Crystal	Symmetry	Functional	Density [g/cm³]	Energy above competing phases [meV/atom]	Cohesive energy [eV/atom]
NaScSe2	R-3m	r2SCAN+rVV10	4.15	-143	4.54